formula & space group & case & theory & remark & result \\
\hline
zinc-blende GaAs & F-43m & Pt on Ga's site, charge +1, spin 1, about Cs symmetry, nucleus: As with 4 Ga at 2.45 to 2.46 Å, 6.18 Å from the atom with the most spin & HSE06 hybrid DFT & the ground state is unsure; sensitive to the k-mesh & quadrupole coupling constant e²qQ/h of ⁷⁵As 16.2 MHz; EFG asymmetry parameter η 0.07; N↑ − N↓ in the atom's Voronoi cell 0.024 electrons; s contribution to the site's PAW-sphere spin magnetisation 0.002 electrons; local p-channel spin population (PAW-sphere projection) 0.012 electrons \\
O-site Cl in amorphous In-Ga mixed oxide ([In]:[Ga] = 1:5) & - & - & DD-PBE0 & a learned potential made the glass; not checked against measurements; the sites that gave a value needn't be typical & standard deviation over sites of the Fermi level, counted upwards from the conduction band minimum, at which the ion takes two electrons and parts into a neutral O vacancy and a distant ion (charge +1) 0.31 eV \\
3C-SiC & F-43m & Au on Si's site, net spin 2 μB at charge -1 and 1 μB at charge -2 & HISS & the spin is unsure; such values missed their lab check & vertical absorption energy for exciting an electron from the defect at charge -2 to the conduction band 0.55 eV; vertical emission energy for radiative hole capture at charge state -2 2.20 eV \\
o-HfO$_{2}$ & Pca2$_{1}$ & hafnium-site scandium next to hydrogen at an interstitial site, charge -1, spin 1/2, about C1 symmetry, nucleus: H with 1 O at 1.03 Å, 2 Hf at 2.32 to 2.57 Å and 1 Sc at 2.39 Å, part of the defect and with the most spin & HSE06 hybrid DFT & this charge is never the stable one; the electron may be partly the host's own & A$_{iso}$(¹H) 17.2 MHz; electron–nuclear dipolar coupling A$_{dip}$ of ¹H (A∥ = A$_{iso}$ + 2A_dip) 21.3 MHz; N↑ − N↓ in the atom's Voronoi cell 0.258 electrons; s contribution to the site's PAW-sphere spin magnetisation 0.006 electrons; local p-channel spin population (PAW-sphere projection) 0.017 electrons \\
threefold-coordinated Ge atom bonded to two Ge and one O, close to the GeO$_{2}$/Ge(001) interface & - & 0.9 Å into the Ge from interface 1, total charge 0, reaction: among the atoms of Ge-Cl + H2O, a step that breaks Ge-Cl and O-H and forms Ge-O, Ge-Cl, Ge-O and O-H & r2SCAN+rVV10 & one path at one site in one model; may include a change elsewhere in the stack; not checked against measurements & E$_{IS}$ − [E(neutral passivated site) + E(H$_{2}$O, gas)] -0.58 eV; final-state energy relative to the isolated neutral passivated site and gas-phase H$_{2}$O -0.77 eV \\
clean diamond(001)-2×1 slab & - & neutral N atom on C's site, 1.01 nm² cell & r2SCAN+rVV10 & a carrier lies partly on the slab's underside; the reference's carrier lies at the surface, so it depends on that one's depth & ⟨d(N–host)⟩ for the bonds of N in the top atomic layer 1.50 Å; average N–host bond length for N in the sixth atomic layer 1.56 Å \\
rutile SnO2 & P42/mnm & N on O's site next to N on O's site, charge +1, spin 1/2, about C1 symmetry, nucleus: Sn with 5 O at 2.05 to 2.10 Å and 1 N at 2.17 Å, 2.95 Å from the atom with the most spin & HSE06 hybrid DFT & this charge is never the stable one & N↑ − N↓ in the atom's Voronoi cell 0.017 electrons; s contribution to the site's PAW-sphere spin magnetisation 0.010 electrons; local p-channel spin population (PAW-sphere projection) 0.010 electrons; d-orbital spin population in the atom's PAW sphere 0.007 electrons; f-projected spin magnetization within the atom's PAW sphere 0.001 electrons \\
the gas-phase dissociative electron attachment e⁻ + ZrF4(NH3) → ZrF3(NH3) + F⁻ & - & - & CCSD(T)//ωB97X-D3(BJ) & not checked against measurements & E$_{th}$ (thermochemical, 0 K) 3.50 eV \\
HfN & Fm-3m & carbon at an interstitial site, most stable site, C taken from CH4 with release of H2 & r2SCAN+rVV10 on rescaled r2SCAN geometries & not checked against measurements & solution energy E$_{sol}$ excluding zero-point energy 5.32 eV; E$_{sol}$ incl. r2SCAN ZPE 4.78 eV \\
amorphous Ga-Zn-O with Ga:Zn = 5:1 & - & Ga atom (neighbours O at 1.84, 1.89 and 1.92 Å; H at 1.52 Å; nearest metal Zn at 2.87 Å; 1.52 Å from the defect) at an O vacancy holding two H (charge 0; as two H on metals; the missing O was bonded to 3 Ga; nearest metals Ga at 1.9 Å, Ga at 2.1 Å, Ga at 2.6 Å, Ga at 3.0 Å and Ga at 3.4 Å) & r2SCAN meta-GGA & not checked against measurements; a learned potential made the glass; with the core hole its sign may differ & Ga 1s binding energy shift without final-state effects, relative to the Ga average in the defect-free film -0.10 eV; Ga 1s BE shift (initial state only, same atom, defective minus pristine) -0.20 eV \\
the reaction SiH2Cl2* → SiH2Cl* + Cl* on Si-terminated TaSi2(10-12) precovered with 7.9 Br per nm² & - & 1.53 nm² cell & RPBE//rev-vdW-DF2 & the surface itself rearranges; the layer rearranges into a lower form than its reference; the layer rearranges into a higher form than its reference, and a lower one may exist; an adsorbed state may be short-lived; the layer has a lower arrangement that the search missed; may include a further rebuilding of the surface; only an estimate, as no saddle converged & reverse activation barrier from the separately adsorbed products 1.49 eV \\
amorphous In-Zn oxide (In:Zn = 1:2) & - & Zn atom (neighbours O at 1.94, 2.03, 2.08, 2.11 and 2.16 Å; nearest metal Zn at 2.68 Å; 2.79 Å from the defect) at interstitial H (charge +1; as a hydroxyl; nearest metals Zn at 2.2 Å, In at 2.5 Å, In at 2.7 Å, Zn at 2.8 Å and Zn at 2.9 Å) & HSE06 on r2SCAN geometries & such values missed their lab check; a learned potential made the glass & nuclear quadrupole coupling constant C_Q of ⁶⁷Zn -14.6 MHz; EFG asymmetry parameter η 0.71 \\